Simulation summary

* Br4 Cr1 Li1 (P2/m): r2SCAN+U+rVV10 nearest-neighbour bond length d(Cr–Br) 2.50 Å, nearest-neighbour bond length d(Li–Br) 2.65 Å